Computed values

1. GeNaS3Y3 (I4132, no. 214): r2SCAN meta-GGA density 4.13 g/cm³, energy above competing phases 13 meV/atom, cohesive energy 5.20 eV/atom
2. MoO7Te2 (Pmn21, no. 31): r2SCAN meta-GGA electronic permittivity 4.48
3. O8TeZr3(100) surface (P21/c, no. 14): r2SCAN meta-GGA ionization potential 6.20 eV
4. InMn2O6Sb (R3, no. 146): r2SCAN+U bulk modulus 170 GPa
5. AsTe3 (P1): r2SCAN+rVV10 density 5.56 g/cm³, energy above competing phases 46 meV/atom, cohesive energy 2.60 eV/atom
6. Lu16NO55PZr15 (Pm, no. 6): HSE06 hybrid DFT calculated band gap 4.82 eV
7. Al2BaO6Si (R32, no. 155): r2SCAN meta-GGA density 3.45 g/cm³, energy above competing phases 51 meV/atom, cohesive energy 6.33 eV/atom
8. Zr13Pd11Cu2Pb13 (R3): r2SCAN meta-GGA density 10.00 g/cm³, energy above competing phases 26 meV/atom, cohesive energy 4.74 eV/atom, states at Fermi level 0.23 per eV per atom